Computed values

1. Mn3RhN (P-4m2), Al substituting for Rh, 1 in 8: PBEsol+DMFT maximum long-time d-shell magnetic moment in the paramagnetic phase 3.374 μ_B, maximum equal-time d-shell moment 3.584 μ_B
2. (110) cubic MgRuNiAl surface (F4̄3m, no. 216), d_slab = 12.6 Å: r2SCAN+rVV10 work function Φ 4.4 eV
3. CaAuBiSe3 (P21/m), (010) surface, 8.1 Å film: HSE06 computed smallest valence-to-conduction band gap at the same k-point 1.837 eV
4. Y3PdNiCuAl3 (P3), neutral Ni interstitial, 27-atom cell: vdW-DF-cx average DOS within approximately ±0.4 eV of the Fermi level 0.653 states/eV per atom
5. Cu2Sb2S5, sheet: r²SCAN work function Φ 6.0 eV
6. orthorhombic CsCuCdSe₂ (Cmme, no. 67), Bi at the Se position (BiSe), 1 out of 12: r²SCAN a-axis length 6.556 Å, unit cell dimension b 14.92 Å, c-axis lattice parameter 6.172 Å, mean nearest-neighbor distance d_NN of the dopant site 2.529 Å, volume change per atom 0.462 %
7. (010) monoclinic Y₂ZnSn surface (P2₁/m, no. 11), d_slab = 4.2 Å: BEEF-vdW average DOS within approximately ±0.2 eV of the Fermi level 1.455 states/eV per atom
8. tetragonal YFe₄As₂ (P4₂/mnm, no. 136), P at the As position (PAs), 1 out of 8: SOGGA (remark: doubtful: it includes the strain energy of another functional's geometry) ΔE_sub -0.9 eV
9. LaRhAgGa2 (Cmme), Au substituting for Ag, 1 in 6: r2SCAN+SOC (remark: doubtful: it includes the strain energy of another functional's geometry) ΔE_sub -1.1 eV
10. (101̄0) hexagonal UCuGa surface (P6₃/mmc, no. 194), d_slab = 15.8 Å: PBEsol+SOC average DOS within approximately ±0.2 eV of the Fermi level 1.651 states/eV per atom, maximum spin magnetic moment on a single atom 2.023 μ_B, magnitude of the largest atomic orbital magnetic moment 1.005 μ_B
11. Ca2AuNi3Ge4 (P-4m2), neutral Ge-on-Ni antisite (4-fold site), 30-atom cell: r²SCAN average outward movement of the atoms coordinating the defect site 0.183 Å, maximum host-atom displacement Δr_max 0.188 Å
12. rhombohedral Ta₆Nb₆PdPt₃ (R3, no. 146): MACE-MPA-0 (machine-learned potential) enthalpy of formation -0.4 eV/atom
13. tetragonal ScMnRuSi₂ (I4̄m2, no. 119): PET-OMat-S (machine-learned potential) incompressibility 146 GPa
14. tetragonal MnGe₂ (I4/mcm, no. 140): MACE-MPA-0 (machine-learned potential) enthalpy of formation 0.0 eV/atom
15. BaVAs2O8 (C2/m), (100) surface, 8.2 Å film: vdW-DF2 maximum spin magnetic moment on a single atom 0.217 μ_B
16. (101) tetragonal Ca₂Mg₃La surface (P4/mmm, no. 123), d_slab = 11.1 Å: HSE06 average DOS within approximately ±0.2 eV of the Fermi level 0.855 states/eV per atom